{"compound": "F atom migration along the coincidence-matched Rh(111)/TiN(111) heterointerface with N-terminated TiN", "system": "16:13 coincidence cell, rotation angle 13.9°, TiN strained by -0.4% and -0.4%", "method": "GGA-PBEsol", "remark": "the same calculation in r2SCAN missed its lab check; an idealized interface", "energy barrier for migration along [1̄01] of the pair formed by F on a Rh site and a Rh vacancy [eV]": 1.96, "energy barrier for migration along [12̄1] of the pair formed by F on a Rh site and a Rh vacancy [eV]": 1.96}